{"formula": "CrB-type zirconium monosilicide", "xc": "LDA", "remark": "doubtful", "mean Fermi velocity [10⁵ m/s]": 4.912}
{"formula": "CuNi", "sg": "P6̄m2, hexagonal", "xc": "PBE", "mean Fermi velocity [10⁵ m/s]": 3.589}